According to MACE-MPA-0 (machine-learned potential), a neutral missing Cd atom (site 4 of 4) in Cd₄Hg₂STe₅ (space group No. 156) (relative to the pure elements, supercell of 36 atoms) has a formation energy of 1.77 eV.
According to r²SCAN+D3(BJ), the (110) surface of 3C-SiC (space group F-43m) (10.8 Å film, hydrogen-capped) has an E_vac − E_CBM of 3.10 eV.
At the PET-OMAD-S (machine-learned potential) level, the (100) face of Pb₅S₄Se (space group No. 71) (4.3 Å thick film) shows a surface energy γ of 0.27 J m-2.
According to PET-OMAD-S (machine-learned potential), YScAl₂Ga₂N₆ (space group No. 25) has a max. Γ phonon freq. (computed cell) of 721.1 1/cm.